First-principles data

* AlIn4Ti5 (101) (P4/mmm), film thickness 8.7 Å: DFT-r2SCAN E_vac − EF 3.66 eV
* P4Th3 (I-43d), Se on the P site, on 1 of 16 sublattice sites: DFT-r2SCAN substitution energy -0.56 eV
* PbSr3Te4 (P4/mmm), neutral Pb monovacancy, supercell size: 32 atoms, reference: pure elements: PET-OMat-S (machine-learned potential) defect formation energy 2.35 eV
* Ag3InMg2 (10-10) (P-3m1), film thickness 8.1 Å: vdW-DF-cx (remark: doubtful: it includes the strain energy of another functional's geometry) surface energy γ 1.13 J m⁻²
* Co2La4Mg3 (P2/m), neutral Mg monovacancy (10-fold site), supercell size: 36 atoms, reference: pure elements: DFT-PBEsol defect formation energy 1.20 eV
* In3Sc2 (P4/m), neutral In monovacancy (next to 4 In and 8 Sc), 30-atom simulation cell, Sc-rich chemical potentials: TM (remark: doubtful: it includes the strain energy of another functional's geometry) defect formation energy 1.70 eV
* Mg4YPt2 (P42/mnm), neutral B interstitial, 28-atom cell: DFT-r2SCAN greatest distance moved by any host atom 0.624 Å
* Co7Cu (Fm-3m), neutral Cu monovacancy, 32-atom simulation cell, Cu-rich chemical potentials: DFT-PBEsol defect formation energy 1.67 eV
* KO2Sc (P6_3/mmc), N on the O site, on 1 of 16 sublattice sites: HISS (remark: doubtful) calculated width of the largest electronic gap close to EF 3.083 eV
* Sn2Sr (P-3m1): DFT-PBEsol mean density of states in a window of roughly ±0.4 eV centred on EF 0.120 states/eV per atom
* HSe2V, neutral H monovacancy in a sheet, 48-atom supercell: PBEsol+SOC total spin moment per cell 1 Bohr magnetons, maximum atom-resolved spin moment 0.320 Bohr magnetons, largest single-atom μ_orb (magnitude) 0.006 Bohr magnetons
* orthorhombic MgSiN2 (Pna21), Rh substituting for Mg, 1 in 8: DFT-HSE06 cell parameter a 5.236 Å, b-axis lattice constant 6.570 Å, unit cell dimension c 4.922 Å, ⟨dNN⟩ (dopant site, 4-fold coordination) 2.178 Å, relative change in mean atomic volume 0.137 %
* SrMnSi (P4/nmm): DFT-r2SCAN net spin moment 0.77 Bohr magnetons per atom
* Ga3In5Te8 (I4/mmm), neutral Te monovacancy (next to 1 Ga and 5 In), 32-atom supercell: revTPSS mean density of states in a window of roughly ±0.4 eV centred on EF 0.415 states/eV per atom
* CaGeIn (P6_3/mmc), Ta on the Ca site (next to 6 Ge), 6.25% Ta doping: r2SCAN+SOC mean density of states in a window of roughly ±0.4 eV centred on EF 0.275 states/eV per atom
* HgIn4P4S (R3m): N12-SX calculated smallest direct gap 1.318 eV
* KCrS2 (P-3m1): DFT-r2SCAN E_form -1.24 eV per atom
* Be3Zn4Te7 (R3m): PET-OMat-S (machine-learned potential) E_form -0.40 eV per atom
* Ru3W (100) (I4/mmm), film thickness 5.7 Å: optB88-vdW (remark: doubtful: it includes the strain energy of another functional's geometry) surface energy γ 3.29 J m⁻²
* Co4Sc5Sn (110) (P4/mmm), film thickness 4.3 Å: DFT-r2SCAN net spin moment 0.34 Bohr magnetons per atom
* Cs2Rh2SSe3 (Cm): DFT-PBEsol bulk elastic modulus 61 GPa
* CrPSe4 (P-1): DFT-r2SCAN maximum atom-resolved spin moment 3.064 Bohr magnetons
* Bi3Te2S (P-3m1), Cl substituting for Te (6-fold site), 1 in 12: SevenNet-0+D3(BJ) (machine-learned potential) substitution energy -0.89 eV
* NaLi3O4 (Cm): DFT-PBEsol (remark: doubtful) harmonic mean of the directional hole effective masses 2.167 m₀